Computed values

crystal, symmetry, case, functional, result
In3GaN4, P3m1, -0.8% uniaxial strain along [0001], DFT-PBE, average lateral strain 0.213 %
Ge3Sn, P63mc, "ε_[0001] = +1.5%, uniaxial", DFT (r2SCAN), volume per atom 26.1 Å³/atom